Computed values

[optB86b-vdW on r2SCAN geometries] Ti2CN [I41/amd], W migration by the interstitial mechanism, an ordered alloy (remark: not checked against measurements): migration energy along [100] = 1.16 eV, 3D migration barrier = 1.41 eV, formation energy of the highest transition state for W migration, referenced to bulk W = 11.40 eV, energy of the true interstitial relative to the lowest-energy configuration, in which it occupies a host site = 0.10 eV, interstitial migration energy Em along a path that never takes a substitutional site = 1.31 eV